Simulation summary

formula, space group, method, excess enthalpy over a mechanical mixture of Cmc21 Ag₂TiTe₃ and Cmc21 Ag₂SiTe₃ [meV atom⁻¹]
Ag₄TiSiTe₆, Cm, DFT (r2SCAN), -2.023